Calculations on the gas-phase dissociation SiPhCl3 → SiPhCl2 + Cl with CCSD(T)//ωB97X-D3(BJ) (remark: not checked against measurements) yield a BDE at 0 K of 4.74 eV.

With ωB97M-V//ωB97X-D3(BJ), we obtain for gas-phase homolytic dissociation of WOCl$_4$(py) into WCl$_4$(py) and an O atom (py: pyridine) (remark: not checked against measurements) a BDE at 0 K of 5.54 eV.

With PBE0-D3(BJ)//ωB97X-D3(BJ), we obtain for the gas-phase dissociation MgCp(NEt2) → Mg(NEt2) + Cp (remark: not checked against measurements) a BDE at 0 K of 3.50 eV.